Simulation summary

| compound | case | theory | remark | result |
|---|---|---|---|---|
| Ru_Si substitutional defect at the Σ5 (310)[001] symmetric tilt GB in NiSi2 (fluorite) | 1 solute atom per 0.92 nm² | RPBE | not checked against measurements | lowest segregation energy, referenced to a substitutional site in bulk NiSi2 (negative values favour segregation) -0.39 eV |
| P substituting for Ni at the coincidence interface of Si-terminated NiSi2(111) with Ti-terminated TiN(111) | substituting for Ni 0.7 Å from the interface plane, one solute atom per 0.88 nm², matched at 7:12 surface cells, rotated by 10.9°, TiN strained by -2.8% and -2.8% | r2SCAN meta-GGA | not checked against measurements; an idealized interface, with no sites tried inside the TiN | impurity segregation energy with respect to a substitutional lattice site in bulk NiSi2 (negative if bound) -1.18 eV |